DFT results

Y substituted at the Ta position in non-crystalline Ru$_{37}$Ta$_{37}$N$_{26}$, mean of the per-site values by r²SCAN (remark: not checked against measurements; a learned potential made the glass; some hops differ from the host atom's; only 2 sites gave a value; sites were chosen for an easy hop of the host's atom) → E$_{b}$(solute–V_Ta), neighbouring pair, positive for attraction -0.06 eV, ΔQ relative to Ta self-diffusion (ΔE$_{m}$ − E$_{b}$, vacancy mechanism, E$_{b}$ > 0 for attraction) -1.01 eV
a-InZnO (In:Zn = 1:2), Zn atom (bonded to 5 O; to 4 O without the defect; 3.40 Å from the defect) at an O vacancy (charge +2; the missing O was bonded to 2 In and 2 Zn; nearest metals In at 2.2 Å, Zn at 2.2 Å, In at 2.3 Å, Zn at 2.8 Å and Zn at 3.4 Å) by r²SCAN (remark: not checked against measurements; a learned potential made the glass; without the cell's charged background, about 0.2 eV higher per unit of positive charge; with the core hole its sign may differ) → initial-state Zn 1s core-level binding energy shift relative to the Zn average in the defect-free film -0.18 eV, Zn 1s BE shift (initial state only, same atom, defective minus pristine) -0.09 eV
dissociation of adsorbed SiClI into SiCl* and I* on Si-terminated Mo$_{5}$Si$_{3}$(110) by rev-vdW-DF2 (remark: this method missed its lab check) → forward barrier E$_{a}$,fwd, referenced to the adsorbed reactant 0.28 eV
C-type Y$_{2}$O$_{3}$, (N$_\text{O}$ + V$_\text{Y}$) complex, charge 0, spin 1, on the Y site with 6 O at a mean 2.28 Å, about C1 symmetry, nucleus: O with 1 N at 1.26 Å and 2 Y at 2.61 to 2.63 Å, 1.26 Å from the atom with the most spin by HSE06 → principal component of A(¹⁷O) with the smallest absolute value 22.6 MHz, ¹⁷O HFC principal value A$_{ii}$ (second largest in magnitude) -51.5 MHz, largest-magnitude principal value of the ¹⁷O hyperfine tensor -51.7 MHz, core-polarization contribution to the ¹⁷O isotropic hyperfine coupling constant 40.0 MHz
CH$_{3}$CH$_{2}$I* decomposition to C$_{2}$H$_{5}$* + I* over Ir(111) in the presence of coadsorbed ethylcyclopentadienyl (EtCp) at 1.9 nm⁻², surface cell area 1.61 nm² by optB88-vdW//rev-vdW-DF2 (remark: the same calculation in rev-vdW-DF2 missed its lab check on clean surfaces' barriers; further bonds break past the saddle) → forward barrier E$_{a}$,fwd, referenced to the adsorbed reactant 0.44 eV, reverse activation barrier from the separately adsorbed products 1.64 eV
a shorted capacitor of polar (Pca21) Hf0.5Zr0.5O2 (001) between Ti-ended TiN(111) electrodes, 8 cation planes thick, ordered alloy, rock-salt TiN strained to fit the film, abrupt single-domain model, polarization counted from cubic fluorite, polarized from bottom to top, with one added O atom between cation planes 5 and 6 from the bottom, one per 79 Å², neutral cell, planes counted from the interface that the polarization points away from by r²SCAN+rVV10 (remark: not checked against measurements; the added atom left the layer that it was put in; the film became distorted at an interface) → PDOS of cation plane 1 at the Fermi level 0.23 per eV per cation, PDOS of cation plane 2 at the Fermi level 0.013 per eV per cation, PDOS of cation plane 3 at the Fermi level 0.0018 per eV per cation, PDOS of cation plane 4 at the Fermi level 0.00027 per eV per cation, PDOS of cation plane 5 at the Fermi level 0.0011 per eV per cation, PDOS of cation plane 6 at the Fermi level 0.013 per eV per cation
H$_{2}$ adsorbate on the IrAl(110) slab with mixed Al–Ir termination and a pre-existing Cl adlayer of 7.8 atoms/nm², surface cell area 1.02 nm² by rev-vdW-DF2 (remark: this method missed its lab check on clean surfaces; it may split as it lands) → change in E$_{ads}$ with respect to the pristine surface (positive = less strongly bound) -0.01 eV
m-ZrO$_{2}$, (Cl$_\text{O}$ + Mg$_\text{Zr}$) complex, charge 0, spin 1/2, on the O site with 3 Zr at a mean 2.09 Å, about C1 symmetry, nucleus: Mg with 5 O at 1.95 to 2.45 Å and 1 Cl at 2.34 Å, part of the defect, 2.33 Å from the atom with the most spin by DD-PBE0 on HSE06 geometries (remark: this charge is never the stable one) → e²qQ/h for ²⁵Mg -7.63 MHz, integrated spin magnetization in the atom's Voronoi volume -0.001 electrons
4H-SiC(0001):OH (1 OH per top Si), band of the torsion of OH bonded to Si (mixed with the motion of the slab's own bonds; 2 modes per cell) at the reacting site before the step O-H* + MoO2Cl2 → O-MoO2Cl* + HCl, cell area 1.0 nm² by rev-vdW-DF2 (remark: not checked against measurements; an idealized termination; less sure, as it couples to atoms that were held) → integrated IR absorption intensity per cell, polarised along the surface normal 0.1 km/mol
amorphous InGaZnO$_{4}$ surface model (OH coverage = 6.9 nm⁻²), band of the Ga-O stretch of OH bonded to Ga (one mode per cell) at the reacting site after the step O-H* + SiMe3(NMe2) → O-SiMe3* + HNMe2, cell area 1.2 nm² by r²SCAN+rVV10 (remark: one small patch, and a learned potential made the glass; the product may have lower forms) → average length of the bonds undergoing the stretching vibration 1.825 Å, k$_{∥}$ (Cartesian, interatomic, along the bond) 16.3 eV/Å²
ferroelectric orthorhombic HfO$_{2}$, Y$_\text{Hf}$ center, charge 0, spin 1/2, about C1 symmetry, nucleus: Hf with 7 O at 2.05 to 2.20 Å, 3.18 Å from the atom with the most spin by DD-PBE0 on HSE06 geometries (remark: a lower, rearranged state exists; the defect's images may have set the spin's place; the electron may be partly the host's own; the isotropic part lacks core polarization) → ¹⁷⁷Hf isotropic hyperfine parameter a$_{iso}$ -7.00 MHz, ¹⁷⁷Hf anisotropic hyperfine parameter b (A∥ = a + 2b) -0.25 MHz
reaction of W(CH$_{3}$)$_{5}$(NH$_{2}$) with NH$_{3}$ to form W(CH$_{3}$)$_{4}$(NH$_{2}$)$_{2}$ and CH$_{4}$ in the gas phase by transition-state theory with Eckart tunneling on ωB97M-V//ωB97X-D3(BJ) (remark: this method missed its lab check on rates) → base-10 logarithm of the limiting high-pressure rate constant k$_{∞}$ in cm³ molecule⁻¹ s⁻¹ at 100 °C -22.9, base-10 logarithm of the limiting high-pressure rate constant k$_{∞}$ in cm³ molecule⁻¹ s⁻¹ at 200 °C -21.4, base-10 logarithm of the limiting high-pressure rate constant k$_{∞}$ in cm³ molecule⁻¹ s⁻¹ at 300 °C -20.3, base-10 logarithm of the limiting high-pressure rate constant k$_{∞}$ in cm³ molecule⁻¹ s⁻¹ at 400 °C -19.4
polar orthorhombic (Pca21) HfO2 with Sc on 12.5% of the cation sites and compensating vacancies on 3.12% of the O sites, (001) film at 0% biaxial strain, one quasi-random Hf28Sc4O62 cell, uniform polarization reversal with oxygen crossing the cation planes, through Pbcm by LDA (remark: not checked against measurements) → ferroelectric switching energy barrier 156.3 meV per formula unit, end-point energy difference of the switching path (final minus initial) at fixed dopant arrangement 6.7 meV per formula unit, c-axis spontaneous polarization, half the polarization change on switching 70.1 μC cm⁻²
the reaction H2O* → OH* + H* on Ru(0001) precovered with 3.1 Me-amd per nm², 1.59 nm² cell, Me-amd: N,N'-dimethylacetamidinate by harmonic transition-state theory on RPBE//rev-vdW-DF2 → log₁₀ of the forward rate constant k$_{f}$ (s⁻¹) at 200 °C 8.9, log₁₀ of the forward rate constant k$_{f}$ (s⁻¹) at 300 °C 9.6, log₁₀ of the forward rate constant k$_{f}$ (s⁻¹) at 400 °C 10.1, log₁₀(k_−1/s⁻¹), reverse step, per site with θ = 1 for each reacting adsorbate, T = 300 °C 7.6
[Ti(C$_{6}$H$_{4}$O$_{2}$)$_{2}$(OH)(H$_{2}$O)]⁻(aq), distorted octahedral, singlet, ligand bound by 4 phenolic O; ligand, in any protonation state: catecholate by B3LYP-D4/C-PCM with no outer waters → highest harmonic frequency 3826 cm^-1
one excess H₂O, molecular or hydrolysed into two hydroxyls, in a-InZnO (In:Zn = 1:3) by HSE06 (remark: a learned potential made the glass; not checked against measurements, and a related check on crystals missed; the sites that gave a value needn't be typical) → standard deviation over sites beside voids of the energy as two hydroxyls minus that as the intact molecule 0.15 eV
neutral Si–Ge bond hydrolysis in Si(GeH$_{3}$)(OH)$_{2}$–GeH$_{3}$ (SiGe cluster model) in water, 4 additional explicit water molecules, pure water, associative mechanism by ωB97M-V/C-PCM//B3LYP-D4 (remark: this method missed its lab check) → G(reactant complex) − G(separated reactants) at 25 °C 17.3 kJ/mol, free energy of the Si–O bond-forming transition state TS1 relative to the isolated reactants at 25 °C 59.5 kJ/mol, Gibbs free energy at 25 °C of adduct intermediate Int1 referenced to the infinitely separated reactants 59.0 kJ/mol, ΔG$_{TS2}$ (Si-Ge breaking + H transfer, T = 25 °C, relative to the free reactants) 74.6 kJ/mol, G(INT2) − G(separated reactants) at 25 °C (bond broken, new group on the center) 54.8 kJ/mol, Gibbs free energy of the product complex relative to the separated reactants at 25 °C -75.5 kJ/mol
H-covered Ge(111) with one adatom bound to each topmost Ge, etch step (*Ge)Ge(OH)3 + H2O(g) + NH3(g) → *GeH + Ge(OH)4(g) + NH3(g) (H2O breaking the last Ge-Ge back bond, with NH3 as the proton's relay; once the site has reacted with 2 H2O), 1.25 nm² surface cell by HSE06-D3(BJ)//r²SCAN+rVV10 with a ωB97M-V cluster correction (remark: r2SCAN+rVV10 missed its lab check on barriers) → activation energy from the adsorbed state 1.09 eV, E(TS) − E(separated reactants) 0.20 eV, overall activation energy (maximum energy rise from any state to any later state, desorption included) 1.09 eV
the aqueous cleavage of the Si-N bond of SiF3-N(SiH3)2 (a cluster model of silicon nitride) by acetic acid, 3 further explicit waters, etchant at 1 mol/L, associative path by LC-ωPBE-D3(BJ)/SMD//B3LYP-D4 (remark: this method missed its lab check; in ωB97M-V/SMD it lies below a neighboring minimum, so is no barrier from that side) → G$_{rel}$ of the 2nd TS (H transfer, 25 °C, reference: reactants at infinite separation) 6.8 kJ/mol
Ta [Im$\bar{3}$m], vacancy-trapped bromine, exposed to HBr and H$_{2}$ at 1 bar each, equilibrium vacancy population, compound formation suppressed by PBEsol on rescaled r²SCAN geometries (remark: not checked against measurements) → log10 of the equilibrium concentration of dissolved Br in atoms per host atom at 100 °C -35.9, log10 of the equilibrium concentration of dissolved Br in atoms per host atom at 400 °C -21.4, log10 of the equilibrium concentration of dissolved Br in atoms per host atom at 800 °C -14.6
Ge–O bond cleavage in Ge(OH)$_{3}$-OGe(OH)$_{3}$ (a cluster model of GeO$_{2}$) by HF in aqueous solution, 2 extra explicit H2O, [etchant] = 1 M, associative pathway by ωB97M-V/SMD//B3LYP-D4 (remark: this method missed its lab check) → free energy of activation ΔG$_{act}$ (25 °C, max. rise from reactants or any prior minimum) 40.3 kJ/mol, lg(k/s⁻¹) per bond from Eyring theory at 25 °C and c(etchant) = 1 mol/L 5.7, decimal logarithm of the second-order Eyring rate coefficient per bond in dm³ mol⁻¹ s⁻¹ at 25 °C and infinite dilution 5.7
F-for-O substitution in amorphous In-Ga oxide with 1 In to every 1 Ga, oxygen position formerly bound to one gallium (1.83 Å) and two indium atoms (2.09, 2.10 Å) by HSE06 (remark: a learned potential made the glass; not checked against measurements; one site in one model; includes a lasting rearrangement of the glass) → ΔE for filling V_O with ½F$_{2}$ (q = +2 → +1, E$_{F}$ = E$_{CBM}$, negative if favorable) -4.25 eV
wurtzite AlN [P63mc], Si on Al's site next to interstitial N, charge +1, Cs symmetry, atom: the defect's N, with 1 N, 1 Si and 3 Al as neighbours by r²SCAN → highest single-atom vibrational wavenumber with all other atoms frozen 1092 cm^-1, second-highest vibrational wavenumber from the single-atom partial Hessian (all other atoms frozen) 629 cm^-1, Einstein wavenumber along the softest principal axis (all other atoms fixed) 312 cm^-1
elementary step CH$_{3}$C(C)O* → O* + CH$_{3}$CC* on an Si-terminated MnP-type RhSi(011) slab (lattice setting b < a < c) carrying 15.2 preadsorbed Si per nm², surface cell area 1.58 nm² by rev-vdW-DF2 (remark: this method missed its lab check on clean surfaces' barriers; the surface itself rearranges; the barrier may be too high, as the path starts above the reactants' lowest state) → forward barrier E$_{a}$,fwd, referenced to the adsorbed reactant 1.23 eV
amorphous SiO2 with 4.1 Si-CH3 per nm², N atom (in NO; bonded to O, and to C of the surface) of reacted NO (turned into CH3NO (with CH3 from the slab, on Si)), coverage 0.69 per nm² by r²SCAN on r²SCAN+rVV10 geometries (remark: one small patch, and a learned potential made the glass; other products may be lower) → ground-state q$_{Bader}$(N) -0.31 e, on-site spin magnetic moment μ$_{s}$ of N (ground state, no core hole) 0.57 μB
zinc- and titanium-codoped wurtzite GaN, with 16.7% and 16.7% of cation sites occupied, respectively, (0001)-oriented film at 0% biaxial strain, single Ga$_{32}$Zn$_{8}$Ti$_{8}$N$_{48}$ special quasirandom structure, lowest unconstrained polarization-switching path found for 48 formula units by HSE06 on r²SCAN+rVV10 geometries → calculated band gap E$_{g}$ (at the transition state) 2.27 eV
RuSi [Pm$\bar{3}$m], vacancy-mediated migration of Co, occupying the Ru lattice site, associated with a missing Ru atom by r²SCAN (remark: this method missed its lab check; an upper bound) → diffusion activation energy at constant vacancy concentration 3.70 eV
H$_{2}$O adsorbed on Mo(321) already carrying 10.8 F adatoms per square nanometre, surface cell area 1.11 nm² by optB88-vdW//rev-vdW-DF2 (remark: the same calculation in rev-vdW-DF2 missed its lab check on clean surfaces; it binds differently on the clean surface) → change in E$_{ads}$ with respect to the pristine surface (positive = less strongly bound) 0.36 eV
(0001)-oriented α-Al$_{2}$O$_{3}$ with a hydroxylated surface (15.3 bridging OH sites/nm²), band of the antisymmetric Si-C stretch of CH3 bonded to Si (mixed with the rock of CH3 bonded to Si; one mode per cell) at the reacting site after the step O-H* + SiMe2(NMe2)2 → O-SiMe2(NMe2)* + HNMe2, cell area 1.4 nm² by GGA-PBEsol (remark: the product may have lower forms) → average length of the bonds undergoing the stretching vibration 1.877 Å
wurtzite ZnO doped with Y (12.5% of cation sites), charge-compensated by cation vacancies (6.25% of cation sites), cell relaxed to zero stress, single Zn$_{39}$Y$_{6}$O$_{48}$ SQS, lowest-energy polarization inversion path found with no imposed uniformity, 48 f.u. by LDA (remark: not checked against measurements) → ferroelectric switching energy barrier 62.2 meV per formula unit
an O vacancy with added N near the interface of amorphous Al2O3 on β-Ga2O3(-201), 0.7 Å into the amorphous Al2O3 from interface 2 by HISS (remark: one site in one model; a lower structure may be missing; not checked against measurements) → nitrogen binding energy (positive when bound, relative to the free atom) for a charge-conserving reaction at q = +2 1.15 eV
interstitial B at the coincidence interface of B20 CoSi(001) with Ru(0001), one solute atom per 0.96 nm², matched at 5:15 surface cells, rotated by 11.6°, Ru strained by 2.5% and -1.4% by r²SCAN (remark: this method missed its lab check; an idealized interface, with no sites tried inside the Ru; r2SCAN probably overstates its magnetism; the host has moments that may be an artifact; the interface was relaxed in a higher electronic state; the conductor would break within itself first) → change in Griffith work of interfacial separation per solute atom (Rice-Wang, negative if embrittling), solute on the CoSi fracture surface 0.71 eV, solute-induced change in the work of separation per unit area, with the solute left on the CoSi fracture surface 0.12 J m-2